Computed values

Formula & System & Functional & Remark & Centre of gravity of the oxygen K-edge absorption spectrum in the range 528–548 eV (broadened by 1 eV, calibrated to the experimental ZnO peak), mean for the 5 sites with 1 Ga and 3 Zn nearest neighbours [eV] & Centre of gravity of the oxygen K-edge absorption spectrum in the range 528–548 eV (broadened by 1 eV, calibrated to the experimental ZnO peak), mean for the 3 sites with 2 In and 2 Zn nearest neighbours [eV] & Center of gravity of the O K-edge absorption from 528 to 548 eV (mean of the 3 sites coordinated to 1 In, 1 Ga and 2 Zn, with 1 eV broadening, energy scale calibrated to the measured ZnO peak) [eV] & Center of gravity of the O K-edge absorption from 528 to 548 eV (mean of the 5 sites coordinated to 4 Zn, 1 eV broadening, energy scale calibrated to the measured ZnO peak) [eV] & Site-averaged O K-edge onset shift ΔE$_{onset}$ (25 sites, relative to the same atom in the defect-free cell) [eV] & Change in onset energy of an atom's O K-edge absorption on introducing the defect, lowest of 25 sites [eV] \\
\hline
In-Ga-Zn oxide (amorphous, 1:1:4 metal atomic ratio) & O atom (of those within 4 Å) whose 1s level changes most at an O vacancy (charge 0) & r²SCAN with half a core hole & such values missed their lab check; a learned potential made the glass; some sites may ionize in a larger cell; some sites include a lasting rearrangement of the glass & 538.84 & 538.58 & 538.82 & 538.66 & -0.33 & -0.96 \\